Simulation summary

- orthorhombic manganese monotelluride [Cmc2_1, orthorhombic], -0.75% uniaxial deformation along [010]: PBEsol first-shell Te bond distance (max.) 2.665 Å
- SnGe3SeTe3 [Cm], +1% biaxial strain in the (001) plane: PBE first-shell Te bond distance (max.) 3.247 Å, lattice strain perpendicular to the (001) planes -0.659 %
- monoclinic Sb4OSe4Te [Cm, monoclinic], -0.5% isotropic strain within the (100) plane: PBE+D3(BJ) first-shell Te bond distance (max.) 3.455 Å, lattice strain perpendicular to the (100) planes 0.434 %
- monoclinic Zn3CdS2SeTe [Cm, monoclinic], +0.5% isotropic strain within the (001) plane: r2SCAN first-shell Te bond distance (max.) 2.732 Å, lattice strain perpendicular to the (001) planes -0.436 %
- monoclinic HfSeTe [P2/m, monoclinic], +1.2% uniaxial deformation along [100]: PBE+D3(BJ) first-shell Te bond distance (max.) 2.870 Å, mean strain normal to the load axis -0.114 %
- monoclinic Ag4SeTe [Pc, monoclinic], pressurized to 1.5 GPa: r2SCAN first-shell Te bond distance (max.) 3.131 Å, relative volume change -2.484 %
- sylvanite (AuAgTe4), +0.75% uniaxial deformation along [010]: r2SCAN first-shell Te bond distance (max.) 3.378 Å, mean strain normal to the load axis -0.167 %
- monoclinic In2SbAsSeTe5 [Pm, monoclinic], +2% isotropic strain within the (001) plane: PBE+D3(BJ) first-shell Te bond distance (max.) 3.112 Å, lattice strain perpendicular to the (001) planes -2.707 %